Simulation summary

| Formula | Case | Theory | Remark | Result |
|---|---|---|---|---|
| pyridine adsorbed on fluorinated wurtzite ZnO(0001), with 5.6 bridging F per nm² | coverage 0.92 per nm², intact | r²SCAN+rVV10 | the slab has an unscreened polarization field; a bond of the surface opens | Bader net charge on the adsorbed molecule or its fragments 0.12 e; E_vac(after adsorption) − E_vac(before adsorption) -1.40 eV |
| N₂O* on Ru(0001) bearing 3.1 pre-adsorbed N,N′-dimethylacetamidinate (Me-amd) ligands per nm² | 1.59 nm² cell, Me-amd: N,N'-dimethylacetamidinate | rev-vdW-DF2 | - | net adsorbate charge (Bader partitioning of the electron density) -1.31 e; adsorption-induced work function change 0.09 eV; highest harmonic vibrational frequency of the adsorbate 955 cm-1 |